{"compound": "XeF2 adsorbed on the amorphous SiO2 surface carrying 4.1 OH per square nanometre", "system": "molecularly adsorbed at 0.69 per nm²", "method": "r²SCAN+rVV10", "remark": "one small patch, and a learned potential made the glass; the surface is metastable, as it has a lower form; at best metastable, as a reacted form is lower in r2SCAN+rVV10", "deformation energy of the substrate [eV]": 0.06, "deformation energy of the adsorbate [eV]": 0.02, "E_int between the deformed adsorbate and surface [eV]": -0.77, "nonlocal dispersion contribution to the adsorption energy [eV]": -0.26, "ΔZPVE upon adsorption [eV]": 0.02, "highest harmonic vibrational frequency of the adsorbate [cm⁻¹]": 546}